{"formula": "Mg1 Ti1 Zn2", "sg": "P4/mmm", "case": "Zn-site Hg (Hg_Zn), 1 out of 16", "xc": "r²SCAN", "N(E) within ~0.4 eV of EF [states/eV per atom]": 0.540}
{"formula": "S1 Se1 Zr1", "sg": "Pmn2_1", "case": "nanosheet, layer count 5", "xc": "TASK", "remark": "doubtful: the result may owe much to the strain of another method's geometry", "VBM depth below vacuum [eV]": 6.28}
{"formula": "(001)-oriented trirutile-type MgBi2O6 surface", "case": "film thickness 19.6 Å", "xc": "PBEsol", "γ_surf [J/m²]": 1.65}
{"formula": "delafossite CuAlO2", "sg": "R-3m", "case": "Tl substituting for Al, 1 in 16", "xc": "HISS", "theoretical maximum gap around the Fermi energy [eV]": 3.882, "theoretical highest occupied to lowest unoccupied eigenvalue gap [eV]": 3.882}